{"compound": "amorphous Si3N4 with 4.3 NH2 and 4.3 NH per nm²", "system": "reaction Hf(NMe2)4 → HfC8H24N4* (in which the surface's N-Si bond parts; Hf(NMe2)4 = tetrakis(dimethylamido)hafnium), 1.16 nm² cell", "method": "optB88-vdW//r2SCAN+rVV10", "remark": "r2SCAN+rVV10 missed its lab check on barriers; its edge-sharing tetrahedra may be unusually reactive; one patch of a glass that a learned potential made; the slab has a lower form", "energy of the transition state with respect to the separated reactants [eV]": -0.04}
{"compound": "Ru(0001) with a (2×2) overlayer of 0.25 ML O in hcp hollow sites", "system": "reaction RuO4 → RuO3* + O*, A = 1.01 nm² per cell", "method": "optB88-vdW//r2SCAN+rVV10", "remark": "r2SCAN+rVV10 missed its lab check on barriers; its electronic state is in doubt", "energy of the transition state with respect to the separated reactants [eV]": -2.84}
{"compound": "a-Al2O3 (7.2 OH/nm²)", "system": "reaction [C2H5O]* + Mo(cht)(CO)3 → [C2H5O]Mo(cht)(CO)2* + CO (Mo(cht)(CO)3 = tricarbonyl(cycloheptatriene)molybdenum) at a full inhibitor layer of ethanol (bound by EtOH + OH* → C2H5O* + H2O; 5.4 per nm²), less one molecule per cell,, A = 1.11 nm² per cell", "method": "r2SCAN+rVV10", "remark": "not checked against measurements; a spectator ligand has slipped on or left its metal; from a constrained structure, not a true saddle; one patch of a glass that a learned potential made; the slab has a lower form", "energy of the transition state with respect to the separated reactants [eV]": 0.44, "activation energy from the adsorbed state [eV]": 1.40}
{"compound": "bare Cu(111) surface", "system": "reaction Ru(chd)(CO)3 → Ru(chd)(CO)2* + CO* (Ru(chd)(CO)3 = tricarbonyl(1,3-cyclohexadiene)ruthenium), A = 0.88 nm² per cell", "method": "optB88-vdW//r2SCAN+rVV10", "remark": "r2SCAN+rVV10 missed its lab check on barriers", "energy of the transition state with respect to the separated reactants [eV]": -0.49}
{"compound": "a-TiO2 (4.1 OH/nm²)", "system": "reaction O-H* + Hf(NMe2)4 → O-Hf(NMe2)3* + HNMe2 (Hf(NMe2)4 = tetrakis(dimethylamido)hafnium) at a full inhibitor layer of butanethiol (bound by BuSH + OH* → C4H9S* + H2O; 2.7 per nm²), A = 1.46 nm² per cell", "method": "rev-vdW-DF2//r2SCAN+rVV10", "remark": "not checked against measurements; a lower path may exist; a surface atom is drawn up, over an unknown barrier; from a constrained structure, not a true saddle; one patch of a glass that a learned potential made; the top may be a constrained point on the way into the layer", "energy of the transition state with respect to the separated reactants [eV]": -0.46, "transition-state energy difference between the inhibited and uninhibited surfaces (inhibited − uninhibited, each at its best site) [eV]": 1.31}
{"compound": "disordered RuO2 layer on Ru(0001), with 3.8 OH per nm² (a model of ruthenium's native oxide)", "system": "reaction BuPO3H2 → O2P(OH)Bu* + H* (by O-H scission; BuPO3H2 = butylphosphonic acid), A = 1.57 nm² per cell", "method": "r2SCAN+rVV10", "remark": "this method missed its lab check on barriers; a lower path may exist; a structure isn't fully relaxed; one patch of a glass that a learned potential made", "energy of the transition state with respect to the separated reactants [eV]": -1.94}
{"compound": "OSG (SiCOH) with a Si-CH2-Si to Si-O-Si ratio of 1:3 (Si32C16O48H32 cell)", "system": "reaction Si-C + HF → Si-F + H-C of one molecule with one Si-C bond, attack on Si bonded to 2 O and 2 C, cleaving one typical 1.85 Å bond to C that carries 2 H and 2 Si, at 105°, 109° and 118° to that bond", "method": "rev-vdW-DF2 on r2SCAN+rVV10 geometries", "remark": "barely checked against measurements; the glass is a bond-switching model; probably about 0.2 eV too low, to judge by coupled cluster on molecules", "transition-state energy relative to the gas-phase molecule and pristine glass [eV]": 1.54, "E_act with respect to the molecule's most favorable state next to the bond [eV]": 2.03}
{"compound": "non-crystalline GeO2", "system": "reaction Ge-O + HF → Ge-F + H-O of one molecule with one Ge-O bond, attack on the Ge of an GeO4 unit at one 1.76 Å bond chosen for a low saddle point, leaving O shared by 2 Ge with a bridging angle of 110°", "method": "rev-vdW-DF2 on r2SCAN+rVV10 geometries", "remark": "barely checked against measurements; a learned potential made the glass; probably about 0.2 eV too low, to judge by coupled cluster on molecules; the attacked bond doesn't fully break", "transition-state energy relative to the gas-phase molecule and pristine glass [eV]": 0.05}
{"compound": "a-InGaZnO4 (6.9 OH/nm²)", "system": "reaction [C4H9S]* + Ru(tmm)(CO)3 → [C4H9S]Ru(tmm)(CO)2* + CO (Ru(tmm)(CO)3 = tricarbonyl(trimethylenemethane)ruthenium) at a full inhibitor layer of butanethiol (bound by BuSH + OH* → C4H9S* + H2O; 5.2 per nm²), less one molecule per cell,, A = 1.16 nm² per cell", "method": "optB88-vdW//r2SCAN+rVV10", "remark": "not checked against measurements; an unconfirmed saddle; one patch of a glass that a learned potential made; the slab has a lower form", "energy of the transition state with respect to the separated reactants [eV]": 1.48, "activation energy from the adsorbed state [eV]": 2.13}
{"compound": "hydroxylated monoclinic ZrO2(-111), with 4.5 bridging OH per nm²", "system": "reaction O-[C4H12NSi]* + Zr(NMe2)4 → O-Zr(NMe2)3* + [C4H12NSi]NMe2* (Zr(NMe2)4 = tetrakis(dimethylamido)zirconium) at a full inhibitor layer of bis(dimethylamino)dimethylsilane (bound by SiMe2(NMe2)2 + H* → SiC4H12N* + C2H7N; 2.3 per nm²), 1.33 nm² cell", "method": "ωB97M-V//r2SCAN+rVV10", "remark": "not checked against measurements; from a constrained structure, not a true saddle; the reference layer relaxed to a lower form", "energy of the transition state with respect to the separated reactants [eV]": 2.93, "activation energy from the adsorbed state [eV]": 3.63}
{"compound": "amorphous HfO2 with 6.7 OH per nm²", "system": "reaction [C2H5O]* + Hf(NMe2)4 → NMe2* + [C2H5O]Hf(NMe2)3 (Hf(NMe2)4 = tetrakis(dimethylamido)hafnium) at a full inhibitor layer of ethanol (bound by EtOH + OH* → C2H5O* + H2O; 5.9 per nm²), 1.19 nm² cell", "method": "HSE06-D3(BJ)//r2SCAN+rVV10", "remark": "not checked against measurements; from a constrained structure, not a true saddle; one patch of a glass that a learned potential made", "energy of the transition state with respect to the separated reactants [eV]": 1.71, "activation energy from the adsorbed state [eV]": 2.63}
{"compound": "bare Mo(110)", "system": "reaction [C4H9S]* + GaMe3 → Me* + [C4H9S]GaMe2 (GaMe3 = trimethylgallium) at a full inhibitor layer of butanethiol (bound by BuSH → C4H9S* + ½ H2; 5.9 per nm²), less one molecule per cell,, 1.54 nm² cell", "method": "rev-vdW-DF2//r2SCAN+rVV10", "remark": "not checked against measurements; from a constrained structure, not a true saddle; the top may be a constrained point on the way into the layer", "energy of the transition state with respect to the separated reactants [eV]": 0.97, "activation energy from the adsorbed state [eV]": 1.33}